HSE predicts that LuAuPd4 (F-43m) has a formation energy of -0.7 eV/atom.